According to r2SCAN+rVV10, the reaction BH3(g) → BH2* + H* (dissociative adsorption) at the two atoms of one dimer (bare Si and bare Si) on clean Si(001)-(2×1) with one subsurface C atom just below the reaction site (2.36 nm² cell) has a length of the new B-Si bond in the product of 1.94 Å and a length of the new H-Si bond in the product of 1.49 Å.